## Ni₃Pt₅Fe₂ (#12)
MVS results
density of states within about 0.2 eV of the Fermi level: 0.742 states/eV per atom
spin polarisation near the Fermi level: -64.11 %
largest spin moment on one atom: 3.245 μB

## InB₂P₂Sb (#156), fixed GaB₂P₂Sb cell
WC+SOC results
density of states within about 0.2 eV of the Fermi level: 0.163 states/eV per atom

## InWCa₂O₆ (#225), under 2 GPa
LDA results
remark: doubtful: the average over energy may be far from the value at the Fermi level itself, and can even change the other way
density of states within about 0.2 eV of the Fermi level: 0.704 states/eV per atom

## NpCo2 (Fd-3m)
PBEsol results
density of states within about 0.2 eV of the Fermi level: 1.929 states/eV per atom
spin polarisation near the Fermi level: 57.41 %
largest spin moment on one atom: 2.506 μB
measured: ordered moment = 0.5 μB (Laves phase, polycrystal, for Np, 5 K, field-induced ferromagnetic state above 25 kOe, neutron diffraction)

## GeSi₇ (#166), (0001) biaxial strain, ε = +0.8%
LDA results
density of states within about 0.2 eV of the Fermi level: 0.448 states/eV per atom
energy relative to the unstrained cell: 1.441 meV/atom
mean in-plane stress, positive in tension: 1.320 GPa

## MoNbS₄, 2D sheet, +2% in-plane biaxial strain
r2SCAN+rVV10 results
density of states within about 0.2 eV of the Fermi level: 0.402 states/eV per atom

## AlNdSi₂ (#164)
LDA results
density of states within about 0.2 eV of the Fermi level: 3.155 states/eV per atom
spin polarisation near the Fermi level: 90.44 %
largest spin moment on one atom: 3.223 μB

## NiBaSe₃ (#194)
r2SCAN results
density of states within about 0.2 eV of the Fermi level: 0.638 states/eV per atom

## Na₂CsAs (#160)
PBEsol+D3 results
density of states within about 0.2 eV of the Fermi level: 0.231 states/eV per atom
mean Fermi velocity: 1.278 10⁵ m/s
energy relative to the Pmmn structure: 41.41 meV/atom

## TiNb4 (C2/m), +1.6% uniaxial strain along [100]
PBEsol results
density of states within about 0.2 eV of the Fermi level: 1.439 states/eV per atom
energy relative to the unstrained cell: 1.580 meV/atom
uniaxial stress, positive in tension: 2.045 GPa

## Cu₅AgP (#123)
r2SCAN results
density of states within about 0.2 eV of the Fermi level: 0.315 states/eV per atom

## Sr2MgPd4Sb3 (P-4m2)
PBEsol results
density of states within about 0.2 eV of the Fermi level: 0.408 states/eV per atom

## CuNb₃ (#129)
r2SCAN results
density of states within about 0.2 eV of the Fermi level: 0.849 states/eV per atom

## Mo₃W₂Nb₄ (#164)
vdW-DF-C09 results
remark: doubtful
density of states within about 0.2 eV of the Fermi level: 0.567 states/eV per atom

## Al₂Au₂Y (#139)
PBEsol results
density of states within about 0.2 eV of the Fermi level: 0.520 states/eV per atom

## NiFe (P4/nmm)
WC results
density of states within about 0.2 eV of the Fermi level: 0.956 states/eV per atom
mean Fermi velocity: 2.978 10⁵ m/s
spin polarisation near the Fermi level: -13.73 %
largest spin moment on one atom: 2.352 μB
measured: Fe0.5Ni0.5 (alloy, Fm-3m): ordered moment = 2.54 μB (single crystal, for Fe, 300 K, disordered, neutron scattering)